Calculated properties

Ba₄SbBr₅ [C2/m], (110)-oriented surface, 9.5 Å thick film by PBEsol => ionization potential 3.97 eV
AgCdAlTe3 [Cm], (010) surface, 11.1 Å film by r2SCAN+D4 => ionization potential 5.42 eV
K₅H₃F₂ [C2/m], (010)-oriented surface, 3.8 Å thick film by PBEsol+D3 => ionization potential 3.11 eV
In₂TeS, Se at the S position (Se_S) in a sheet, 1 out of 9 by r2SCAN+rVV10 (remark: doubtful) => ionization potential 5.88 eV
MgTl₂SiSe₄ [I-42m], (100)-oriented surface, 7.9 Å thick film by TASK => ionization potential 6.18 eV
B₂O₃-II, (010)-oriented surface, 4.6 Å thick film by HSE06 => ionization potential 9.05 eV
Tl₄ZrTe₄ [C2/m], (110)-oriented surface, 8.1 Å thick film by PBEsol => ionization potential 4.53 eV
LiScF4 [I41/a], (001) surface, 5.0 Å film by HSE06 => ionization potential 10.73 eV